First-principles data

Calculations on tetragonal ordered Mg0.4Cd0.2Zn0.4S [I-4m2, No. 119] with r2SCAN yield a volumetric mass density of 3.43 g cm⁻³, an energy relative to competing phases of 26 meV/atom and a cohesive energy per atom of 3.42 eV atom⁻¹. Calculations on BiInTe [Pnma] with the study of doping limits (r2SCAN, against HSE06's band edges) yield an n-type Fermi-level pinning position below the conduction band edge of -0.12 eV and a p-type Fermi-level pinning energy above the valence-band maximum of -0.14 eV. Calculations on tetragonal AgCd2AlSe4 (silver cadmium aluminum selenide) [I-42m, No. 121] with r2SCAN yield a cell volume per atom of 26.6 Å3/atom. With r2SCAN, we obtain for tetragonal intermetallic CoIn3 (111) [P42/mnm, No. 136] a r2SCAN-calculated fluorine adsorption energy ΔE_F of -0.784 eV. Calculations on ZnTa2O6 [Pbcn] with HSE06 yield an electron complexity factor (HSE06) of 2.7, a me* (HSE06, lightest direction) of 0.89 m_e, a minimum vertical separation between the two lowest conduction bands near the CBM (HSE06) of 0.00 eV, an assured n-type complexity factor calculated with the HSE06 hybrid functional of 2.7, an assured DOS mass md* for electrons from HSE06 of 3.73 m_e and a smallest HSE06 direct gap between the first and second conduction bands near the band edge (up to 5 eV) of 0.00 eV. With r2SCAN+rVV10, we obtain for tetragonal Hf4ZrN4 (hafnium zirconium nitride) [I4/m, No. 87] a rigidity modulus of 131 GPa and a modulus of elasticity of 332 GPa. Calculations on cubic Cd3BeSe4 (cadmium beryllium selenide) [P-43m, No. 215] with G0W0 with spin-orbit coupling yield a computed VBM–CBM gap of 2.27 eV. With r2SCAN+rVV10, we obtain for tetragonal ordered Ba0.25Sr0.75TiO3 [P4/mmm, No. 123] a volumetric mass density of 5.41 g cm⁻³, an energy relative to competing phases of 3 meV/atom and a cohesive energy per atom of 6.60 eV atom⁻¹.